Simulation summary

We ran optB88-vdW on orthorhombic Co2NiRuAl4 (Pmm2) and found that its density of states within about 0.2 eV of the Fermi level is 0.363 states/eV per atom, its spin polarisation near the Fermi level is 7.84 % and its largest spin moment on one atom is 0.206 μB. When cubic MoCu3S4 (P-43m) (at the lattice parameters of MoCu3Se4) is calculated with PBEsol+SOC, the density of states within about 0.2 eV of the Fermi level is 0.581 states/eV per atom, the largest spin moment on one atom is 0.642 μB and the largest orbital moment on one atom, in size is 0.046 μB. We ran r²SCAN+D3(BJ) on tetragonal RbAuF4 (P4/mmm) (external pressure of 2.5 GPa) and found that its density of states within about 0.2 eV of the Fermi level is 0.151 states/eV per atom. When tetragonal TaRhAu (I4mm) (-3.6% (001) biaxial strain) is calculated with MVS, the density of states within about 0.2 eV of the Fermi level is 0.582 states/eV per atom and the mean Fermi velocity is 3.869 10⁵ m/s.